First-principles data

rev-vdW-DF2 predicts that the elementary step Ta(NH₃)I₂(ad) → TaI₂(ad) + NH₃(ad) on ε-TaN(101̄1) terminated by N atoms has a TS Ta···N distance (bond cleavage) of 3.43 Å, a ν_imag of the transition state (magnitude, slab frozen) of 145 1/cm, a total net Bader charge of the adsorbed species in the TS geometry of 0.39 e and a ΔZPE‡ (forward) of -0.07 eV.